Calculated properties

compound, space group, system, theory, remark, result, measured
TaHf3C4, "Cmmm, #65", -, SOGGA, -, density of states within about 0.2 eV of the Fermi level 0.191 states/eV per atom, -
Mo2WAl, Fm-3m, on the lattice of Ti2WAl, LDA (VWN), -, density of states within about 0.2 eV of the Fermi level 0.901 states/eV per atom; mean Fermi velocity 4.173 10⁵ m/s, -
Ti2SiC, "P4/mmm, #123", +0.5% uniaxial strain along [100], DFT (PBEsol), -, "density of states within about 0.2 eV of the Fermi level 0.215 states/eV per atom; mean Fermi velocity 3.267 10⁵ m/s; energy relative to the unstrained cell 0.205 meV/atom; uniaxial stress, positive in tension 1.037 GPa", -
Ti3Zn2Al, P4/mmm, -, DFT-LDA, -, density of states within about 0.2 eV of the Fermi level 0.957 states/eV per atom, -
Al3NiHf2, "R-3m, #166", -, rMS-RPBEl, -, density of states within about 0.2 eV of the Fermi level 0.851 states/eV per atom, -
Ta6O, "C2/m, #12", -1.2% biaxial strain in the (001) plane, HSE12s+SOC, -, "density of states within about 0.2 eV of the Fermi level 0.411 states/eV per atom; energy relative to the unstrained cell 5.629 meV/atom; mean in-plane stress, positive in tension -4.735 GPa", -
In2GaTe2Se, P-3m1, -1.5% biaxial strain in the (11-20) plane, r2SCAN+SOC, doubtful, density of states within about 0.2 eV of the Fermi level 0.391 states/eV per atom, -
SrRuIrAs2, I-4m2, -, DFT-LDA, -, density of states within about 0.2 eV of the Fermi level 0.392 states/eV per atom, -
L12 ZrRh3, Pm-3m, -, SCAN, -, density of states within about 0.2 eV of the Fermi level 0.784 states/eV per atom; mean Fermi velocity 4.771 10⁵ m/s, -
Ni4YMg, "F-43m, #216", -, HSE06 hybrid DFT, -, density of states within about 0.2 eV of the Fermi level 0.451 states/eV per atom, -
Al3Cu2Pd, "P4/mmm, #123", -, WC, -, density of states within about 0.2 eV of the Fermi level 0.229 states/eV per atom, -
CuAu, "Pm-3m, #221", -, vdW-DF-cx, -, density of states within about 0.2 eV of the Fermi level 0.296 states/eV per atom, -
ZnSrBaSi, "R3m, #160", -, r2SCAN meta-GGA, -, density of states within about 0.2 eV of the Fermi level 0.415 states/eV per atom; mean Fermi velocity 2.652 10⁵ m/s, -
Mn2AuLa, "R3m, #160", -, AM05, not the ground state, density of states within about 0.2 eV of the Fermi level 1.010 states/eV per atom; mean Fermi velocity 2.089 10⁵ m/s; spin polarisation near the Fermi level -50.83 %; largest spin moment on one atom 3.750 μB, -
ordered Zr1.5Hf0.5Cu, "P4/mmm, #123", -, DFT-LDA, -, density of states within about 0.2 eV of the Fermi level 0.976 states/eV per atom, -
α′-Ag3In, Pm-3m, -, DFT (PBEsol), -, density of states within about 0.2 eV of the Fermi level 0.295 states/eV per atom; mean Fermi velocity 12.24 10⁵ m/s, -
GaBAsSb, "Pmm2, #25", -, r2SCAN+SOC, -, density of states within about 0.2 eV of the Fermi level 0.028 states/eV per atom, -
AlNiHf4, "I422, #97", -, DFT (PBEsol), -, density of states within about 0.2 eV of the Fermi level 1.126 states/eV per atom; shear modulus (Hill average) 23.22 GPa; Young's modulus (Hill average) 65.69 GPa; elastic constant C11 172.8 GPa; elastic constant C12 106.3 GPa; elastic constant C13 108.3 GPa, -
GaRhIrSc, "F-43m, #216", -, DFT (PBEsol), -, density of states within about 0.2 eV of the Fermi level 0.157 states/eV per atom; mean Fermi velocity 4.641 10⁵ m/s; shear modulus (Hill average) 83.05 GPa; Young's modulus (Hill average) 218.7 GPa; elastic constant C11 280.3 GPa; elastic constant C12 157.8 GPa, -
Ru3Zn, P-6m2, -, DFT (PBEsol), -, density of states within about 0.2 eV of the Fermi level 0.578 states/eV per atom; mean Fermi velocity 5.016 10⁵ m/s, -
CuSr2, "Fm-3m, #225", on the lattice of Sr2Rh, TM, "doubtful: the average over energy may be far from the value at the Fermi level itself, and can even change the other way", density of states within about 0.2 eV of the Fermi level 1.054 states/eV per atom, -
V4NbZr, "F-43m, #216", +0.5% uniaxial strain along [111], HSE06 hybrid DFT, -, "density of states within about 0.2 eV of the Fermi level 1.434 states/eV per atom; energy relative to the unstrained cell -0.168 meV/atom; uniaxial stress, positive in tension -0.579 GPa", -
manganese aluminum, "Pm-3m, #221", +0.8% biaxial strain in the (110) plane, HSE06 hybrid DFT, -, "density of states within about 0.2 eV of the Fermi level 0.316 states/eV per atom; spin polarisation near the Fermi level -56.80 %; largest spin moment on one atom 3.921 μB; energy relative to the unstrained cell 1.485 meV/atom; mean in-plane stress, positive in tension 1.993 GPa", "unstrained MnAl (τ, P4/mmm): ordered moment 1.94 μB (for Mn)"
In3MgSr2, "Cm, #8", -, HSE06 hybrid DFT, -, density of states within about 0.2 eV of the Fermi level 0.338 states/eV per atom, -